DFT results

rhombohedral CsIBr2 (cesium dibromoiodide) (space group R-3m, #166) / PBEsol / calculated E_gap: 1.79 eV
Zr4C2AsSe (space group P-6m2) / HSE06 / calculated E_gap: 0.00 eV
BaScCuSe3 (space group P21/m), (010) surface, 6.0 Å film / r2SCAN / calculated E_gap: 1.09 eV
In2NAs (space group Pmc21), (110) surface, 10.1 Å film / HSE06 / calculated E_gap: 1.01 eV
CaSn2S3 (space group I4/mmm), (110) surface, 11.4 Å film / PBEsol / calculated E_gap: 1.27 eV
orthorhombic CaCu2O3(100) surface (space group Pmmn, #59), 8.1 Å thick / PBEsol+DMFT / calculated E_gap: 1.17 eV
tetragonal AlSb (aluminum antimonide) (space group P4_2/mnm, #136), (100) facet, 15.0 Å thick / optPBE-vdW / calculated E_gap: 0.42 eV [experiment: bulk AlSb (phase not stated): band gap = 1.6 eV (indirect, conduction minimum near X)]
rhombohedral HgZn4SeTe4 (space group R3m, #160) / HSE06 / calculated E_gap: 0.82 eV
orthorhombic Bi2MoO6 (space group Aea2, #41) / SCAN / calculated E_gap: 2.25 eV [experiment: Bi2MoO6 (Pca21): optical gap = 2.66 eV (powder, microspheres, Tauc plot)]
CaMgAu2, (10-10)-oriented slab, about 9 Å thick, orientation given in the ordered crystal's axes, with palladium in place of the outermost gold / HSE06 / calculated E_gap: 0.00 eV
orthorhombic LaPdIn2(001) surface (space group Cmcm, #63), 11.2 Å thick / HSE06 / calculated E_gap: 0.00 eV
orthorhombic Y6In5Ga(010) surface (space group Cmmm, #65), 15.6 Å thick / HSE06 / calculated E_gap: 0.00 eV